compound  space group  system  theory  remark  result
bare TiN(100) slab  -  reaction MoO2Cl2 → MoO2Cl* + Cl* at a full inhibitor layer of HCOOH (bound by HCOOH → CHO2* + ½ H2; 5.6 per nm²), less one molecule per cell,, cell footprint 1.78 nm²  r²SCAN+rVV10  not checked against measurements  reaction energy (from the separated reactants to the adsorbed products) -2.25 eV
bare (0001)-oriented ruthenium surface  -  surface Ru atom (bonded to 9 Ru, and to Ru of the adsorbate; level with the adsorbate-free surface's top heavy atom; one of 3 alike) beside the adsorbed product of the step RuCp2 → Ru(C5H5)* + C5H5*, adsorbate coverage of 0.99 per nm²  PBEsol ΔSCF on r²SCAN+rVV10 geometries  its lab check passed, but had no case like this; the product may have lower forms  core-level Ru 3d5/2 binding energy (from the Fermi level, calibrated to one measured line) 279.85 eV; core-level Ru 3d5/2 binding-energy shift (relative to the substrate's own line) -0.14 eV
an isolated pair of neutral S and Ti atoms  -  lowest electronic state found, spin-unrestricted  scalar-relativistic LDA  unlike r2SCAN's  net number of unpaired spins (1.6 Å apart) 0.00
melt-quenched amorphous InGaZnO4 (quench rate 270 K/ps)  -  In atom (bonded to 5 O at 2.03 to 2.20 Å) (the lower in coupling of 2 such), pristine structure from quench run 3  r²SCAN with semicore states  such values missed their lab check, which had only other elements; a learned potential made the glass  quadrupole coupling C_Q of ¹¹⁵In -235 MHz
aqueous acid–base equilibrium [RuF(OH)3(H2O)2] ⇌ H⁺ + [RuF(OH)4(H2O)]⁻  -  -  ωB97M-V/SMD//B3LYP-D4 with no outer waters and a literature proton hydration energy  this method missed its lab check; the method's mean absolute error on like measurements is 4.1 log units  pKa at 25 °C 5.5; standard Gibbs energy of reaction at 25 °C 31.2 kJ/mol
amorphous In-Ga-Zn oxide (In:Ga:Zn = 4:2:3)  -  In atom (bonded to 6 O; 3.97 Å from the defect) at interstitial H (charge +1; as a hydroxyl; nearest metals Zn at 2.4 Å, Zn at 2.5 Å, Ga at 2.6 Å, In at 2.7 Å and In at 2.8 Å)  r2SCAN meta-GGA  not checked against measurements; a learned potential made the glass; without the cell's charged background, about 0.2 eV higher per unit of positive charge; with the core hole its sign may differ  initial-state In 1s binding-energy shift (relative to its element's mean in the defect-free film) 0.10 eV; initial-state In 1s binding-energy shift (relative to the same atom without the defect) 0.04 eV
cubic Al2Au  Fm-3m, no. 225  H interstitial, lowest-energy site, H coordinated by 1 Au and 2 Al  r2SCAN meta-GGA  -  Bader charge of H -0.61 e; Bader volume of H 6.6 Å³
an adlayer of C2H5 on Al/Sc-terminated Al3Sc(111)  -  1.16 nm² cell  rev-vdW-DF2  -  work function (7.7 per nm²) 3.28 eV; mean Bader charge per adsorbate (7.7 per nm²) -0.74 e; work function (8.6 per nm²) 3.24 eV; mean Bader charge per adsorbate (8.6 per nm²) -0.74 e; work function (10.3 per nm²) 3.16 eV; mean Bader charge per adsorbate (10.3 per nm²) -0.71 e